Computed values

At the vdW-DF3-opt1 level, a neutral vacancy on the zirconium sublattice (V_Zr) in ScZrSi [P4/nmm] (24-atom supercell) shows a density of states within about 0.4 eV of the Fermi level of 0.911 states/eV per atom. According to r²SCAN, cadmium on the palladium site (Cd_Pd) (next to 7 Au, 3 Cu and 2 Pd) in Pd2Au2Cu [C2/m] (Cd doping level: 8.33%) (remark: doubtful: the average over energy may be far from the value at the Fermi level itself, and can even change the other way) has a density of states within about 0.4 eV of the Fermi level of 0.396 states/eV per atom. At the GGA-PBEsol level, Sc4AsS3 [Cmmm] shows a density of states within about 0.4 eV of the Fermi level of 0.458 states/eV per atom. According to r2SCAN+D3(BJ), PtPd3Te8 [C2/m] has a density of states within about 0.4 eV of the Fermi level of 0.443 states/eV per atom. According to r2SCAN+rVV10, MgTiIrPt [I-4m2] (remark: doubtful: the average over energy may be far from the value at the Fermi level itself, and can even change the other way) has a density of states within about 0.4 eV of the Fermi level of 0.315 states/eV per atom. According to GAM, lithium on the copper site (Li_Cu) (site 2 of 2) in Cu3Sn [I4/mmm] (substituted fraction x = 1/24) has a density of states within about 0.4 eV of the Fermi level of 0.265 states/eV per atom. According to r²SCAN, SrNi2Si2N [I4/mmm] has a density of states within about 0.4 eV of the Fermi level of 0.343 states/eV per atom. At the HSE12s level, L10 TiAl shows a density of states within about 0.4 eV of the Fermi level of 0.579 states/eV per atom. According to HSE, Au substituting for Al in AlB2 [P6/mmm] (1 in 24) has a density of states within about 0.4 eV of the Fermi level of 0.117 states/eV per atom. At the r²SCAN level, Al substituting for Ag in Zr5AgSn3 [P63/mcm] (1 in 4) shows a density of states within about 0.4 eV of the Fermi level of 0.665 states/eV per atom. At the rMS-RPBEl level, Pt2Ag [I41/amd] (remark: doubtful) shows a density of states within about 0.4 eV of the Fermi level of 0.390 states/eV per atom. At the HSE level, a neutral vacancy on the rhodium sublattice (V_Rh) in Mg4RhPd2Ag [R-3m] (32-atom supercell) shows a density of states within about 0.4 eV of the Fermi level of 0.317 states/eV per atom. At the HSEsol level, iron on the iridium site (Fe_Ir) in ZrIrP [P31m] (substituted fraction x = 1/9) shows a density of states within about 0.4 eV of the Fermi level of 0.335 states/eV per atom, a spin polarisation near the Fermi level of 1.94 %, a net spin moment of the cell of 3.619 μB and a largest spin moment on one atom of 2.720 μB. At the HSE level, Mo2CrRuN4 [P-3m1] shows a density of states within about 0.4 eV of the Fermi level of 0.406 states/eV per atom. According to GGA-PBEsol, gold on the palladium site (Au_Pd) (next to 8 Pd, 1 Ru and 5 Ti) in Ti3RuPd4 [P4/mmm] (substituted fraction x = 1/16) has a density of states within about 0.4 eV of the Fermi level of 0.562 states/eV per atom. According to GGA-PBEsol, a neutral N interstitial in Y2MnNi4P3 [P-4m2] (40-atom cell) has a density of states within about 0.4 eV of the Fermi level of 0.577 states/eV per atom, a spin polarisation near the Fermi level of 4.23 %, a net spin moment of the cell of 14.45 μB and a largest spin moment on one atom of 3.051 μB. At the GGA-PBEsol level, a neutral H interstitial in BaIrGa2 [P63/mmc] (32-atom cell) shows a density of states within about 0.4 eV of the Fermi level of 0.665 states/eV per atom. At the GGA-PBEsol level, CaCrNiP2 [F222] shows a density of states within about 0.4 eV of the Fermi level of 0.608 states/eV per atom. At the HSE level, Pd8Si2S [C2/m] shows a density of states within about 0.4 eV of the Fermi level of 0.306 states/eV per atom. According to HSE, a neutral vacancy on the barium sublattice (V_Ba) in BaPt2As2 [I4/mmm] (25-atom supercell) has a density of states within about 0.4 eV of the Fermi level of 0.316 states/eV per atom. According to r2SCAN+SOC, a neutral vacancy on the tungsten sublattice (V_W) in ordered W0.5Mo2.5Al [P-4m2] (32-atom supercell) has a density of states within about 0.4 eV of the Fermi level of 0.518 states/eV per atom. At the HSE level, the neutral hydrogen interstitial (H_i) in WN [Pm-3m] (48-atom supercell) shows a density of states within about 0.4 eV of the Fermi level of 0.206 states/eV per atom. At the MS1 level, silicon on the tin site (Si_Sn) (next to 4 Ge) in ordered Sn0.5Ge0.5 [R-3m] (substituted fraction x = 1/16) shows a density of states within about 0.4 eV of the Fermi level of 0.116 states/eV per atom. At the HSE level, Zr3Ti4NiSi8 [Pm] (remark: doubtful: the average over energy may be far from the value at the Fermi level itself, and can even change the other way) shows a density of states within about 0.4 eV of the Fermi level of 0.321 states/eV per atom. At the HSE level, a neutral indium-on-calcium antisite (In_Ca) in Ca2Pt3InGa4 [P-4m2] (30-atom supercell) shows a density of states within about 0.4 eV of the Fermi level of 0.367 states/eV per atom. According to HSEsol, Sb substituting for Ge (site 2 of 2) in Y8Ge5S [I-4] (1 in 10) (remark: doubtful: the cells may differ in a second way, such as a distortion that only some of them made, so their differences needn't come from the stated change) has a density of states within about 0.4 eV of the Fermi level of 0.563 states/eV per atom. At the GGA-PBEsol level, As substituting for Si in Zr3SiC [Cmcm] (25% As) shows a density of states within about 0.4 eV of the Fermi level of 0.592 states/eV per atom. According to HSE, Sc2Se [P63/mmc] has a density of states within about 0.4 eV of the Fermi level of 1.058 states/eV per atom. At the DFT-LDA level, Ca2Sc2Sb2P [I4/mmm] shows a density of states within about 0.4 eV of the Fermi level of 0.674 states/eV per atom. At the r²SCAN level, a neutral Ir-on-Zr antisite (14-fold site) in ZrIr [P21/m] (32-atom cell) shows a density of states within about 0.4 eV of the Fermi level of 0.512 states/eV per atom. At the GGA-PBEsol level, aluminum on the iron site (Al_Fe) in L12 FePd3 [Pm-3m] (Al doping level: 25%) shows a density of states within about 0.4 eV of the Fermi level of 0.890 states/eV per atom, a spin polarisation near the Fermi level of -32.39 %, a net spin moment of the cell of 12.69 μB and a largest spin moment on one atom of 3.292 μB. At the optPBE-vdW level, silver on the nickel site (Ag_Ni) (5-fold site) in Sr2MnNi3Ge4 [C222] (substituted fraction x = 1/9) shows a density of states within about 0.4 eV of the Fermi level of 0.617 states/eV per atom, a spin polarisation near the Fermi level of 0.53 %, a net spin moment of the cell of 8.249 μB and a largest spin moment on one atom of 3.062 μB.